| Formula | Space group | Theory | Remark | Energy relative to the P-62m structure [meV/atom] |
|---|---|---|---|---|
| half-Heusler ScAuSn | F-43m | PET-MAD-S 1.6 (machine-learned potential) | - | -188.4 |
| orthorhombic Zn5Ag | Cmmm, no. 65 | PBEsol+D3(BJ) | doubtful: it includes the strain energy of another functional's geometry | 47.03 |